| Crystal | Case | Functional | Total hafnium spin population [electrons] | Total lanthanum spin population [electrons] | Total oxygen spin population [electrons] |
|---|---|---|---|---|---|
| m-HfO₂ | La_Hf–V_O pair, charge -2, spin 1/2, on the O site with 3 Hf at a mean 2.08 Å, about C1 symmetry | r2SCAN on HSE06 geometries | 0.61 | 0.02 | 0.36 |